Q: What does PBEsol on HSE06 geometries give for Al on Zr's site next to Ta on Zr's site in monoclinic ZrO2 (space group P21/c) (charge -1, spin 1/2, about C1 symmetry, nucleus: Zr with 7 O at 2.04 to 2.28 Å, 3.4 Å from the atom with the most spin) (remark: not checked against measurements)?
A: The CQ(⁹¹Zr) is -19.2 MHz.

Q: What does PBEsol on HSE06 geometries give for a silicon substitutional on hafnium next to a lanthanum substitutional on zirconium in ordered Hf0.5Zr0.5O2 (space group Pc, monoclinic) (polar orthorhombic phase, Hf and Zr in alternate (001) planes, charge 0, spin 1/2, about C1 symmetry, nucleus: Zr with 7 O at 2.03 to 2.41 Å, 2.05 Å from the atom with the most spin) (remark: a lower, rearranged state exists; the sign means little, as η is near 1)?
A: The CQ(⁹¹Zr) is -30.0 MHz.